DFT results

According to optB88-vdW//rev-vdW-DF2, the reaction CH2NH2* → CHNH2* + H* on Si-terminated PtSi(011) (axes b < a < c) (remark: not checked against measurements) has a ΔE_r (each adsorbed species calculated separately) of 0.12 eV. At the scalar-relativistic ωB97M-V level, a pair of neutral He and Ge atoms in vacuum (lowest-energy electronic solution found, vs. two non-interacting atoms) (remark: not checked against measurements) shows an energy relative to the separated atoms at R = 1.3 Å of 3.485 eV, an energy relative to the separated atoms at R = 1.4 Å of 2.342 eV, an energy relative to the separated atoms at R = 1.5 Å of 1.594 eV, an energy relative to the separated atoms at R = 1.6 Å of 1.092 eV, an energy relative to the separated atoms at R = 1.8 Å of 0.511 eV and an energy relative to the separated atoms at R = 2 Å of 0.228 eV.